rev-vdW-DF2 run on tetragonal H2O in I41/amd finished: ΔE_f = -1.0 eV atom⁻¹; vs experimental value: H2O (ice, P63/mmc): formation enthalpy = -292.72 kJ/mol, or -1.0113 eV/atom (298 K)